Simulation summary

rock salt ZnS (#225) / LDA (VWN) (remark: doubtful: it includes the strain energy of another functional's geometry) / E − E_ZB: 273.0 meV atom⁻¹
2H-SiC, wurtzite-type initial configuration / GGA-PBEsol / E − E_ZB: 2.03 meV atom⁻¹